HgK2GeSe4 (space group I-42m, #121)
functional: PET-OMat-S+D3(BJ) (machine-learned potential)
C44: 9.01 GPa
Poisson's ratio (Voigt–Reuss–Hill average): 0.281
longitudinal sound velocity vl (polycrystalline): 2.842 km/s
transverse sound velocity vt of the polycrystalline aggregate: 1.569 km/s
Debye temperature ΘD from the average sound velocity: 173.3 K

CuCoMo2Nb2Ti2 (space group P-4m2, #115)
functional: AM05
total magnetic moment per atom: 0.03 Bohr magnetons per atom